First-principles data

bare Ru(0001) surface, surface Ru atom (bonded to 9 Ru, and to N of the adsorbate; 0.2 Å above the adsorbate-free surface's top heavy atom; one of 3 alike) beside intact adsorbed ZrCp(NMe2)3, coverage 0.99 per nm² / PBEsol ΔSCF on r2SCAN+rVV10 geometries (remark: its lab check passed, but had no case like this) / core-level Ru 3d5/2 binding energy (from the Fermi level, calibrated to one measured line) 279.83 eV / core-level Ru 3d5/2 binding-energy shift (relative to the substrate's own line) -0.17 eV